DFT results

When hydrogen interstitial defect in amorphous In-Ga-Zn oxide of metal composition In:Ga:Zn = 2:2:1 (mean over O sites bonded to 3 In) is calculated with r²SCAN (remark: a learned potential made the glass; not checked against measurements), the energy relative to the average O site (charge +1) is -0.22 eV.